1. Nb at an Pd site in a-Pd₈₀Si₂₀, averaged over sites: PBEsol on r2SCAN geometries (remark: not checked against measurements; a learned potential made the glass; some hops differ from the host atom's; sites were chosen for an easy hop of the host's atom) solute–vacancy binding energy for an adjacent Pd vacancy (positive = attraction) -0.11 eV